Simulation summary

cubic Co4IrNb (space group F-43m, #216) was studied in PET-OMat-S (machine-learned potential), where its lowest optical phonon at the zone centre (negative if imaginary) equals 95.66 cm⁻¹.

Within PET-OMAD-S (machine-learned potential), tetragonal CaIrSn (space group P4/nmm, #129) (under an applied pressure of 4.5 GPa) is found to have a lowest optical phonon at the zone centre (negative if imaginary) of 88.57 cm⁻¹.

trigonal Ag2Co3Cu3 (space group P3m1, #156) was studied in PBEsol, where its lowest optical phonon at the zone centre (negative if imaginary) equals 36.74 cm⁻¹.

Within r²SCAN, monoclinic BiN3Nb3Ta (space group Cm, #8) is found to have a lowest optical phonon at the zone centre (negative if imaginary) of 58.36 cm⁻¹.